Calculations on a single Cu adatom at an A step (with a square microfacet), with Mg in every second site of its edge, of Cu(111) with r2SCAN+rVV10 (remark: the adatom is metastable, as it's lower once it enters or rearranges the surface; the added element's arrangement is assumed) yield an energy at the lower step edge relative to the terrace of -0.599 eV. With r2SCAN+rVV10, we obtain for Ir/Mo(110), single adatom at a close-packed step (remark: the slab's magnetism may be an artefact) an energy at the lower step edge relative to the terrace of -0.360 eV. With r2SCAN+rVV10, we obtain for a single Au adatom at an A step (with a square microfacet) of Co(0001) an energy at the lower step edge relative to the terrace of -0.574 eV. With PBEsol, we obtain for a single Ir adatom at a B-type step on Ir(111) with Sb in every other edge site (remark: the adatom is metastable, as it's lower once it enters or rearranges the surface; the added element's arrangement is assumed) an energy at the lower step edge relative to the terrace of -1.053 eV. Calculations on a single Ru adatom at a B step of stepped Ru(0001) (triangular microfacet, every third step-edge site being Co) with r2SCAN+rVV10 (remark: the program warned about an electronic state; functionals disagree on its spin; the added element's arrangement is assumed) yield an energy at the lower step edge relative to the terrace of -0.569 eV. Calculations on an Rh adatom at a close-packed step edge on Rh(100) with RPBE yield an energy at the lower step edge relative to the terrace of -0.336 eV.